barium vanadium oxide Ba₂V₂O₇ (space group C2/m, #12), (111̄)-oriented surface, top layer 2 O, then V, from the bulk band edges | HSE06 hybrid DFT | conduction band minimum below the vacuum level: 3.0 eV
Rb2NaMoF6 (space group Fm-3m), (111) surface, ending in half a plane of Na over RbF3, from the bulk band edges | r2SCAN+U | conduction band minimum below the vacuum level: -0.7 eV
calcium vanadium oxide CaV₂O₄ (space group C222₁, #20), (110)-oriented surface, top layer O, then 2 V, from the bulk band edges | r2SCAN+U | conduction band minimum below the vacuum level: 2.7 eV
calcium aluminum oxide CaAl₁₂O₁₉ (space group P6₃mc, #186), (101̄0)-oriented surface, top layer Ca (out of CaAl₆O₂), then O, half a layer of O, Al₆O₂ (out of CaAl₆O₂) and 2 O, from the bulk band edges | HSE06 hybrid DFT | conduction band minimum below the vacuum level: 0.8 eV
Cs3 P2 S8 Sm1 (space group P2₁/c, #14), (100)-oriented surface, top layer Cs, then S, from the bulk band edges | HSE06 hybrid DFT (remark: 4f levels left out) | conduction band minimum below the vacuum level: 1.7 eV
tetragonal BaO₂, (105)-oriented surface, top layer half a layer of BaO₂, then BaO₂, from the bulk band edges | r2SCAN meta-GGA | conduction band minimum below the vacuum level: 1.2 eV
BaTiO3 (space group C2221), (001) surface, ending in BaO2 (out of BaO3) over Ti, from the bulk band edges | HSE06 hybrid DFT | conduction band minimum below the vacuum level: 1.9 eV; vs measured: BaTiO3 (phase not stated): electron affinity 3.82 eV (conduction band minimum relative to vacuum)
Rb2LiGaF6 (space group R-3m), (11-20) surface, ending in 2 F over Rb2LiGaF2, from the bulk band edges | HSE06 hybrid DFT | conduction band minimum below the vacuum level: 1.1 eV
cubic perovskite CsHgF3 (space group Pm-3m), (100) surface, ending in half a plane of CsF over HgF2, from the bulk band edges | r2SCAN meta-GGA | conduction band minimum below the vacuum level: 4.2 eV
Rb2Pt(CN)4 (space group Imma), (100) surface, ending in half a plane of Rb over N, from the bulk band edges | r2SCAN meta-GGA | conduction band minimum below the vacuum level: 2.3 eV
Ge3 Ni2 O8 (space group C2/m, #12), (110)-oriented surface, top layer O, then O and Ni, from the bulk band edges | HSE06 hybrid DFT | conduction band minimum below the vacuum level: 4.1 eV
Ba2 Ge1 Se2 Te2 (space group P2₁/m, #11), (104̄)-oriented surface, top layer Ba0.5Te0.5 (out of Ba2 Ge1 Se2 Te2), then half a layer of Ba2 Ge1 Se2 Te2, Ba1.5GeTe1.5Se2 (out of Ba2 Ge1 Se2 Te2) and Ba2 Ge1 Se2 Te2, from the bulk band edges | HSE06 hybrid DFT | conduction band minimum below the vacuum level: 2.2 eV
rhombohedral NaAsF₆, (101̄4)-oriented surface, top layer F, then F, from the bulk band edges | HSE06 hybrid DFT | conduction band minimum below the vacuum level: 3.4 eV
Ba7Ir6O19 (space group C2/m), (001) surface, ending in Ba over O, from the bulk band edges | r2SCAN meta-GGA | conduction band minimum below the vacuum level: 2.5 eV
C1 Li1 Na1 O3 (space group P1, #1), (011)-oriented surface, top layer Na, then O, from the bulk band edges | r2SCAN meta-GGA | conduction band minimum below the vacuum level: -0.3 eV
rhombohedral La2NiMnO6 (space group R-3), (11-20) surface, ending in O over O and O, from the bulk band edges | r2SCAN+U | conduction band minimum below the vacuum level: 4.2 eV
Ge1 In2 S4 (space group C2/m, #12), (100)-oriented surface, top layer half a layer of Ge, then S, from the bulk band edges | HSE06 hybrid DFT | conduction band minimum below the vacuum level: 4.1 eV
HgC₄N₃H₅Cl₂ (space group P2₁/m, #11), (011)-oriented surface, top layer H (out of NH₂), then HCl (out of HCl₂), 2 C (out of C₃N), HgCNH (out of HgC₂N₂H₂), CN (out of C₃N), 2 Cl (out of HCl₂), NH (out of NH₂) and H, from the bulk band edges | r2SCAN+rVV10 | conduction band minimum below the vacuum level: 3.0 eV
ordered GeTe₀.₂₅Se₀.₇₅ (space group Pmn2₁, #31), (110)-oriented surface, top layer half a layer of Te, then Ge, from the bulk band edges | HSE06 hybrid DFT | conduction band minimum below the vacuum level: 3.9 eV
Ba2DyNbO6 (space group Fm-3m), (100) surface, ending in DyNbO4 over O, from the bulk band edges | HSE06 hybrid DFT (remark: 4f levels left out) | conduction band minimum below the vacuum level: 1.7 eV
GdP5 (space group P21/m), (010) surface, ending in GdP over P, from the bulk band edges | r2SCAN meta-GGA | conduction band minimum below the vacuum level: 4.1 eV
C₉H₈MnO₆ (space group P2₁, #4), (001)-oriented surface, top layer 2 H (out of C₂H₃), then 2 C (out of C₂H), CH, C, H (out of C₂H), C₂H (out of C₂H₃) and CHO, from the bulk band edges | r2SCAN+rVV10 | conduction band minimum below the vacuum level: 1.8 eV
copper zirconium fluoride Cu₂ZrF₈ (space group I222, #23), (001)-oriented surface, top layer 2 F, then Cu and 2 F, from the bulk band edges | HSE06 hybrid DFT | conduction band minimum below the vacuum level: 4.3 eV
ordered Mg₀.₂₅Zn₀.₇₅S (space group I4̄2m, #121), (110)-oriented surface, top layer Zn₂S₂, then MgZnS₂, from the bulk band edges | r2SCAN meta-GGA | conduction band minimum below the vacuum level: 3.6 eV